Calculated properties

Compound & Space group & Case & Theory & Result \\
\hline
Ba(N3)Cl & P21/m & - & r2SCAN & ΔHf -1.08 eV/atom \\
LiCaP & Pnma & (011) slab & r2SCAN & surface energy γ 0.98 J/m^2 \\